Simulation summary

We ran hybrid DFT (HSE06) on the palladium interstitial in cubic CaF2 and found that its distance from the Pd atom to its nearest neighbour, F (charge +3) is 2.16 Å, its distance from the Pd atom to its nearest neighbour, F (charge +2) is 2.18 Å, its distance from the Pd atom to its nearest neighbour, F (charge +1) is 2.20 Å and its distance from the Pd atom to its nearest neighbour, Ca (charge -2) is 2.52 Å.